formula; system; method; remark; result; observed
P213 RuSi(100) on Pa-3 MgSe2(100); -; r2SCAN+rVV10; -; "work of separation per unit area 1.57 J/m^2; minimum interfacial distance 2.40 Å; interfacial dipole shift 0.06 eV"; -
Fm-3m YSe(100) on Fm-3m NiO(100); -; r2SCAN+rVV10 with HSE06 band edges; this method failed a lab check: a barrier's change between two metals on one substrate; "Schottky barrier height for electrons 2.43 eV; Schottky barrier height for holes 2.19 eV"; -
orthorhombic Si₂CN₄(100)/face-centered cubic Pt(111) interface; -; r2SCAN+rVV10; this method missed its lab check; static relative permittivity of the film normal to the interface 5.12; -
tetragonal BaSrTi₂O₆(100) [perovskite (110)]/tetragonal InGaAs₂(112) [zincblende (110)] interface; -; r2SCAN+rVV10; -; "work of separation per unit area 1.12 J/m^2; minimum interfacial distance 1.95 Å; interfacial dipole shift -1.66 eV"; -
Fm-3m Cu(100) on P42/mnm NiF2(100); -; r2SCAN+rVV10; this method failed a lab check: work of separation; work of separation per unit area 0.82 J/m^2; -
interface of Si₀.₆₅₆₂₅Ge₀.₃₄₃₇₅ with Si₀.₈₇₅Ge₀.₁₂₅ (substrate: Si(001)); -; HSE06 + spin-orbit coupling; -; "CBM of Si₀.₈₇₅Ge₀.₁₂₅ relative to Si₀.₆₅₆₂₅Ge₀.₃₄₃₇₅ -0.080 eV; VBM of Si₀.₆₅₆₂₅Ge₀.₃₄₃₇₅ relative to Si₀.₈₇₅Ge₀.₁₂₅ 0.227 eV; computed band gap of Si₀.₆₅₆₂₅Ge₀.₃₄₃₇₅ 0.875 eV; computed band gap of Si₀.₈₇₅Ge₀.₁₂₅ 1.022 eV"; -
Hg0.125Mg0.875Te/CdS0.25Te0.75 on CdTe(110); -; HSE06 + spin-orbit coupling; -; "CBM of CdS₀.₂₅Te₀.₇₅ relative to Hg₀.₁₂₅Mg₀.₈₇₅Te -1.076 eV; VBM of Hg₀.₁₂₅Mg₀.₈₇₅Te relative to CdS₀.₂₅Te₀.₇₅ -0.390 eV; computed band gap of Hg₀.₁₂₅Mg₀.₈₇₅Te 2.427 eV; computed band gap of CdS₀.₂₅Te₀.₇₅ 0.961 eV"; -
CuTe–ZnO(10-10) interface; -; r²SCAN; -; energy per unit interface area 1.21 J/m^2; -
C2/m Ni3Sn4(001) on Pnnm In4Se3(010); -; r2SCAN+rVV10; -; "minimum interfacial distance 2.32 Å; interfacial dipole shift -0.35 eV"; -
tetragonal AgAlS₂(101)/orthorhombic perovskite BaTiO₃(010) junction; -; r2SCAN+rVV10 with HSE06 band edges; -; "VBM of AgAlS₂ relative to BaTiO₃ 2.55 eV; CBM of AgAlS₂ relative to BaTiO₃ 2.23 eV"; -
tetragonal BiOF(001)/tetragonal CaHCl(001) junction; -; r2SCAN+rVV10 with HSE06 band edges; -; VBM of BiOF relative to CaHCl -1.41 eV; -
substitutional Te on the P site at the In₀.₅Al₀.₅P/In₀.₅Ga₀.₅P(001) interface; 1.55×10¹⁴ per cm²; HSE; -; "energy for P-site substitution in the In₀.₅Ga₀.₅P interior with respect to the main interfacial site -0.03 eV; energy relative to the main interface site (P site, third atomic layer of In₀.₅Ga₀.₅P) 0.00 eV; E(P site, 1st atomic layer of In₀.₅Ga₀.₅P) − E(main interface site) 0.04 eV; energy for P-site substitution in the In₀.₅Al₀.₅P interior with respect to the main interfacial site 0.07 eV"; -
AlAs/ZnSe on Ge(110); -; HSE06 + spin-orbit coupling; -; "VBM of AlAs relative to ZnSe 0.523 eV; computed band gap of AlAs 1.967 eV; computed band gap of ZnSe 2.319 eV"; the interface of AlAs with ZnSe: valence band offset 0.2 eV (in size, (001) face, Se-rich interface)
crystalline Hf₃TaN₄ on top of Al₂O₃; -; r²SCAN; "a learned potential made the glass; this method failed its lab check"; WF_eff 4.776 eV; -
Hf₀.₉Y₀.₁O₁.₉₅/GaN gate stack; -; r²SCAN; a learned potential made the glass; "density of the dielectric 8.477 g/cm³; gate dielectric optical permittivity ε_opt 4.051"; -
Zn on amorphous ZrO2; -; r2SCAN with HSE06 band edges; "a learned potential made the glass; doubtful"; Schottky barrier height for holes 3.895 eV; -
trigonal Ge₂As₂Te₅(0001)/rhombohedral CsICl₂(11-20) junction; -; r2SCAN+rVV10 with HSE06 band edges; -; "VBM of Ge₂As₂Te₅ relative to CsICl₂ 1.84 eV; CBM of Ge₂As₂Te₅ relative to CsICl₂ -0.92 eV"; -
chalcopyrite CuAlTe₂(110)/hexagonal MoSe₂(0001) interface; -; r2SCAN+rVV10; -; "work of separation per unit area 0.22 J/m^2; minimum interfacial distance 3.57 Å; interfacial dipole shift -0.12 eV"; -
rhombohedral PdCoO₂(0001)/orthorhombic TiGe₂(111) interface; -; r2SCAN+rVV10; -; "work of separation per unit area 4.16 J/m^2; minimum interfacial distance 2.24 Å; contact potential difference 0.02 eV"; -
hexagonal Hf₅Al₃N(10-10)/orthorhombic PtSi(101) interface; -; r2SCAN+rVV10; -; "work of separation per unit area 3.42 J/m^2; minimum interfacial distance 2.32 Å; contact potential difference -0.49 eV"; -
tetragonal Pd₄Se(001)/NaCl-type LaBi(100) interface; -; r2SCAN+rVV10; -; "work of separation per unit area 2.30 J/m^2; minimum interfacial distance 2.54 Å; contact potential difference 0.93 eV"; -
WRh₃–c-BN(001) interface; -; r2SCAN with HSE06 band edges; this method failed its lab check; "Schottky barrier height for electrons 3.28 eV; Schottky barrier height for holes 2.50 eV"; -
Ga(010) bonded to wurtzite-type AlN(11−20); -; r2SCAN+rVV10; this method failed its lab check; "interface separation energy 1.66 J/m^2; interfacial work of adhesion (bounded above by 2γ of the metal) 1.66 J/m^2"; -
pyrite CuS₂(110)/orthorhombic Sr₂SnS₄(010) interface; -; r2SCAN+rVV10; -; "minimum interfacial distance 2.23 Å; interfacial dipole shift 1.10 eV"; -
hexagonal SrAg₅(11-21)/monoclinic ZrS₃(001) interface; -; r2SCAN+rVV10; -; "minimum interfacial distance 2.58 Å; interfacial dipole shift -1.39 eV"; -
cubic CoSi₂(110)/tetragonal SrMoO₄(001) interface; -; r2SCAN+rVV10; this method failed a lab check: work of separation; work of separation per unit area 0.63 J/m^2; -
Al₀.₅Y₀.₅O₁.₀₉N₀.₂₇/GaN gate stack; -; r2SCAN with hybrid band edges; a learned potential made the glass; VBM of GaN relative to Al₀.₅Y₀.₅O₁.₀₉N₀.₂₇ 0.17 eV; -
Pm-3m ScAl3(100) on P42/mnm FeGa3(001); -; r2SCAN+rVV10; -; "minimum interfacial distance 2.59 Å; interfacial dipole shift -0.75 eV"; -
LaS–4H-SiC(0001) interface; -; r²SCAN; -; energy per unit interface area 2.18 J/m^2; -
cubic GaP(111)B/cubic GaAs(111)A junction, coincidence cell 3; -; r2SCAN+rVV10 with dielectric-dependent hybrid r2SCAN band edges; not checked against measurements; "VBM of GaP relative to GaAs -0.51 eV; CBM of GaP relative to GaAs 0.45 eV"; -
GaSb/GaAs0.125Sb0.875 on InAs(001); -; HSE06 + spin-orbit coupling; -; "CBM of GaAs₀.₁₂₅Sb₀.₈₇₅ relative to GaSb -0.162 eV; VBM of GaSb relative to GaAs₀.₁₂₅Sb₀.₈₇₅ 0.039 eV; computed band gap of GaSb 0.610 eV; computed band gap of GaAs₀.₁₂₅Sb₀.₈₇₅ 0.487 eV"; -
orthorhombic InI(111)/tetragonal BaTiO₃(110) interface; -; r2SCAN+rVV10; -; "work of separation per unit area 0.72 J/m^2; minimum interfacial distance 2.31 Å; interfacial dipole shift 1.01 eV"; -